DFT results

Compound	Symmetry	Method	Remark	Calculated lowest direct bandgap [eV]
BiCrGeO5	P2_1/c, monoclinic	r2SCAN+U+rVV10	-	2.40
Sn2MoO7	P2_1/c, monoclinic	r2SCAN+rVV10	-	2.14
Nb2V4O9	Cc	HSE06	-	1.03
perovskite ErScO3	-	HSE06	4f levels left out	6.46
CsK4GeO3(NH)(NH2)	P1, triclinic	HSE06	-	3.95
Li3NbTe4	P-43m, cubic	HSE06	-	2.43
VP2O6	C2/c, monoclinic	r2SCAN+U	-	2.99
CaAl2SiC3	Pnma	HSE06	-	2.11